* amorphous 1:1:4 indium-gallium-zinc oxide, Zn atom (bonded to 4 O and 1 H; to 4 O without the defect; 2.19 Å from the defect) at an O vacancy holding two H (charge 0; as two H on metals; the missing O was bonded to 1 In, 1 Ga and 2 Zn; nearest metals Ga at 1.8 Å, Zn at 2.1 Å, In at 2.4 Å, Zn at 2.6 Å and Ga at 3.3 Å): r²SCAN (remark: such values missed their lab check; a learned potential made the glass) ⁶⁷Zn quadrupolar coupling constant C_Q -22.3 MHz, electric-field-gradient (EFG) asymmetry η 0.88
* the gas-phase protolysis Ta(CH3O)I4 + CH3OH → Ta(CH3O)2I3 + HI: ωB97X-D3(BJ) change in entropy from reactants to products at 298 K and 1 bar -24.5 J/(mol K), vibrational zero-point term in ΔrH -10.9 kJ/mol
* the reaction Zr(CH3O)(MeCp)2(CH3)* → Zr(cyclo[C(CH2)CHCHCHCH])(CH3O)(MeCp)(CH3)* + H* on Al-terminated D023-ZrAl3(110): harmonic transition-state theory on optB88-vdW//rev-vdW-DF2 (remark: the same calculation in rev-vdW-DF2 missed its lab check on barriers) log₁₀ of the forward rate constant kf (s⁻¹) at 200 °C -3.1, log₁₀ of the forward rate constant kf (s⁻¹) at 300 °C -0.4, log₁₀ of the forward rate constant kf (s⁻¹) at 400 °C 1.6, base-10 logarithm of the per-site reverse rate constant in s⁻¹ at 300 °C and unit coverages -1.0, log10 of the reactive uptake coefficient per gas-surface collision at T = 300 °C -8.1
* surface reaction cyclo[C(CHCH₃)CHCHCHCH]* → cyclo[C(CHCH₂)CHCHCHCH]* + H* over the Al-terminated (100) plane of NiAl: r2SCAN+rVV10//rev-vdW-DF2 (remark: not checked against measurements) reaction energy relative to isolated adsorbed species, without coadsorbate interactions -0.42 eV
* NiSi (Pnma, no. 62), palladium atoms randomly occupying nickel lattice sites, 3.1 per 100 lattice sites, or 6% of the Ni sites, atoms at rest, averaged over directions: LDA + Kubo-Greenwood on PBEsol geometries (remark: the extrapolation to zero broadening is over 20% unsure; may be somewhat high, as the method gives the perfect crystal a resistivity too) ρ_res 3.9 μΩ cm, residual resistivity per unit defect concentration 1.2 μΩ cm per % of sites
* protolytic cleavage of a ligand from RuF₅ by (CH₃)₃CNH₂ yielding Ru((CH₃)₃CNH)F₄ and HF in the gas phase: PBE0-D3(BJ)//ωB97X-D3(BJ) (remark: the same calculation in ωB97M-V missed its lab check on activation energies; spin-contaminated) doublet TS enthalpy relative to isolated reactants (T = 298 K) -39.2 kJ/mol
* Br-modified Ge(100) (6.3 Br atoms/nm² added to the clean p(2×2) buckled-dimer surface), recoil ejection of GeBr from the surface, kick along the outward normal to the group GeBr as a whole, which has 3 Ge-Ge bonds to the surface and whose Ge lies 2.18 Å below the highest atom, 1.28 nm² cell at 0 K, one trajectory after a recoil of 7.012 eV: r2SCAN molecular dynamics net potential-energy increase ΔEp after 190.74 fs 4.94 eV, net potential-energy increase ΔEp after 240.33 fs 5.33 eV, net potential-energy increase ΔEp after 295.15 fs 5.34 eV
* baddeleyite (ZrO₂), arsenic at the oxygen position (AsO), on the O site with 3 Zr neighbours at a mean 2.09 Å, net spin 1 μB at charge 0 and 0 μB at charge -1: HISS (remark: it has rearranged away from the named sites; one charge is never the lowest (negative U); the host also self-traps holes; such barriers missed their lab check, and real ones can be far lower) activation barrier for capture of a hole at charge -1, Marcus model 2.40 eV
* an extra W atom in amorphous Al3O3N, mean over cells' lowest sites: DD-PBE0 on r2SCAN geometries (remark: not checked against measurements; a learned potential made the glass) (4+/3+) transition level above the valence band 2.58 eV, (3+/+) transition level above the valence band 3.72 eV, (+/0) donor level above the valence band 4.20 eV
* bare monoclinic HfO₂(1̄11) slab, one impact of a neutral 25 eV Ar atom, incident at 75° from the normal, on a line that passes 1.67 Å from Hf 0.9 Å below the top and 1.94 Å from O 0.4 Å below the top, slab at 0 K: r2SCAN molecular dynamics (remark: not checked against measurements; the total energy wasn't well conserved; the error in the total energy is over a tenth of the energy lost; one trajectory, not a mean) kinetic energy of the scattered Ar 23.47 eV, final-to-initial energy ratio of scattered Ar 93.9 %
* a single Ru adatom at a B step (with a triangular microfacet), with Ni in every third site of its edge, of Ru(0001): transition-state theory on RPBE with PBEsol's prefactor (remark: the same calculation in r2SCAN+rVV10 missed its lab check on barriers; functionals disagree on its spin; the added element's arrangement is assumed) jump rate per path over the step edge to the lower terrace at 25 °C 1000 s⁻¹, jump rate per path over the step edge to the lower terrace at 100 °C 80000 s⁻¹, jump rate per path over the step edge to the lower terrace at 250 °C 1.2e+07 s⁻¹, jump rate per path over the step edge to the lower terrace at 400 °C 1.8e+08 s⁻¹
* the reaction SiH2I2* → SiHI2* + H* on Si-terminated CoSi2(111) precovered with 9.0 Cl per nm², 1.12 nm² cell: RPBE//rev-vdW-DF2 (remark: the surface itself rearranges; the layer rearranges into a higher form than its reference, and a lower one may exist; may include a further rebuilding of the surface; the reactant is unbound in this method, so this means little) transition-state energy relative to the adsorbed reactant 3.20 eV
* TiN (Fm3̄m, no. 225), rhenium at the titanium position (ReTi): RPBE on r2SCAN geometries (remark: not checked against measurements) dissolution energy of Re with elemental bulk Re and Ti as reference states 4.52 eV
* H₂O* dissociation into OH* + H* on the Rh(111) surface at an acac coverage of 1.9 nm⁻², 1.57 nm² cell, acac: acetylacetonate: RPBE//rev-vdW-DF2 transition-state energy relative to the adsorbed reactant 1.09 eV, transition-state energy relative to the separately adsorbed products 0.77 eV
* intermediate in the aqueous cleavage of the Si-O bond of Si(OH)3-OTi(OH)3 (a cluster model of a silicate of Ti) by HF with H3O⁺, 3 further explicit waters, etchant at 1 mol/L, its parts already together, associative path; at this point: adduct: B3LYP-D4/C-PCM Si-O bond distance (bond to the leaving group) 1.775 Å, new Si–F bond length 1.724 Å, entering group–reaction centre–leaving group bond angle 179 °
* amorphous In-Ga oxide (In:Ga = 1:1), O atom (bonded to 1 In and 2 Ga; to 1 In and 3 Ga without the defect; 3.82 Å from the defect) at interstitial H (charge -1; as a hydroxyl; nearest metals Ga at 2.4 Å, In at 2.5 Å, In at 2.6 Å, Ga at 2.6 Å and Ga at 2.8 Å): LAK on r2SCAN geometries (remark: such values missed their lab check; a learned potential made the glass; it may ionize in a larger cell; metals trap two of the electrons, and in HSE06 such forms are almost never as stable as charge +1; includes a lasting rearrangement of the glass) C_Q(¹⁷O) 4.83 MHz
* non-crystalline In-Ga oxide of metal composition In:Ga = 1:5, O atom (bonded to 3 Ga; 2.69 Å from the defect) at an O vacancy holding one H (charge -1; as H on metal; the missing O was bonded to 1 In and 2 Ga; nearest metals Ga at 1.4 Å, Ga at 1.6 Å, In at 2.4 Å, Ga at 2.9 Å and Ga at 3.4 Å): r²SCAN (remark: not checked against measurements; a learned potential made the glass; metals trap two of the electrons, and in HSE06 such forms are almost never as stable as charge +1; without the cell's charged background, about 0.2 eV higher per unit of positive charge; with the core hole its sign may differ) O 1s binding energy shift in the initial-state approximation, relative to the O mean in the pristine film -0.12 eV, initial-state chemical shift of the O 1s XPS binding energy from the same atom's defect-free value -0.16 eV
* Si₀.₅Ge₀.₅(100)(2×1) surface with one chlorine atom bonded to each end of every dimer, Cl atom (in CH3AlCl; bonded to Al) of reacted AlMe2Cl (split into CH3AlCl2 (with Cl from the slab, on Cl) and CH3 (on Si)), coverage 0.82 per nm²: PBEsol ΔSCF on r2SCAN+rVV10 geometries (remark: its lab check passed, but had no case like this; one random arrangement of the alloy; other products may be lower) Cl 2p3/2 BE (vs. E_vac of the adsorbate-free surface, one-point calibration to experiment) 204.21 eV
* hydroxylated w-ZnO(0001) with a bridging OH coverage of 5.6 nm⁻², surface Zn atom (bonded to 3 O, and to O of the adsorbate; 1.2 Å below the adsorbate-free surface's top heavy atom) beside reacted H2O2 (split into HO2 (on Zn) and H (on O)), coverage 0.92 per nm²: PBEsol ΔSCF on r2SCAN+rVV10 geometries (remark: the slab has an unscreened polarization field; the slab's own field lowers the top's lines by roughly 0.2 eV against the substrate's; its calibration, in a metal, may not carry over; other products may be lower) Zn 2p3/2 BE (vs. E_vac of the adsorbate-free surface, one-point calibration to experiment) 1024.15 eV
* dissociation of adsorbed CHC into adsorbed C2 and H on Mo/Si-terminated tetragonal MoSi₂(110): RPBE//rev-vdW-DF2 (remark: not checked against measurements) reaction energy relative to isolated adsorbed species, without coadsorbate interactions 0.28 eV
* GaN(0001) with every top Ga atom capped, three in four by OH and one in four by H₂O, reaction O-H* + Si2Cl6 → O-Si(SiCl3)Cl2* + HCl (first ligand exchange; SiCl3 = trichlorosilyl), 1.05 nm² cell: RPBE//r2SCAN+rVV10 (remark: not checked against measurements; the polar slab has an unscreened field) energy of reaction between isolated reactants and isolated products 0.61 eV
* c-In₂O₃, gold at the indium position (AuIn), S6-symmetric In site, charge +2: HSE06 (partly with r2SCAN force constants) + T-matrix (remark: not checked against measurements; the defect's scattering is probably a little low; a charged defect's resonance can depend on the cell's size) lowest-lying phonon scattering resonance frequency, phase-shift derived, sharp or broad 3.8 THz
* α-cristobalite SiO₂(101) surface with 4.9 single silanol groups per nm², C atom (in a molecule with no bond to the surface; bonded to 3 H and N; one of 6 alike) of intact adsorbed SiH(NMe2)3, coverage 0.61 per nm²: r2SCAN ΔSCF on r2SCAN+rVV10 geometries (remark: not checked against measurements) C 1s core-electron binding energy shift (ΔCEBE) from C attached to 3 H and one N in gaseous (Me2N)3SiH -0.28 eV
* silicon-doped AlAs (F-43m) with a dopant concentration of 3.4×10²⁰ atoms/cm³ (1.56% of the aluminum replaced), periodic array of neutral dopants, at the undoped r2SCAN lattice, no spin-orbit coupling: HSE06 on r2SCAN geometries (remark: this method missed its lab check) calculated Δ(EC − EV) on doping for the host-like band edges -0.033 eV